At the optB88-vdW//r2SCAN+rVV10 level, the reaction C2H3O2* → CH3* + CO2 at a full inhibitor layer of acetic acid (bound by AcOH → C2H3O2* + ½ H2; 7.6 per nm²) on clean Ru(0001) surface (1.57 nm² cell) (remark: r2SCAN+rVV10 missed its lab check on layers' densities and losses; other bonds change too) shows an Ea of 3.22 eV and an E_rxn, separated final state of 1.34 eV.